Simulation summary

We ran r2SCAN0 on neutral antisite Cl on the Li sublattice in orthorhombic ordered Rb0.5Li0.5Cl (space group Cmcm) (simulation box of 48 atoms) and found that its calculated gap between filled and empty levels is 4.158 eV.

We ran optB86b-vdW on Ge substituting for Si (next to 5 Ni and 4 Pt) in PtNi3Si2 (space group P4mm) (1 in 8) (remark: doubtful: it includes the strain energy of another functional's geometry) and found that its substitution energy is 0.7 eV.